Calculated properties

Formula & System & Functional & Remark & Segregation energy at the most favorable segregation site, referenced to the lowest-energy bulk Cu site (negative means segregation is favorable) [eV] \\
\hline
F at the Σ7 (321) symmetric tilt boundary with a [1̄11] tilt axis in fcc copper & boundary loaded with 1.05 solute atoms per nm² & RPBE & the same calculation in r2SCAN missed its lab check & -0.88 \\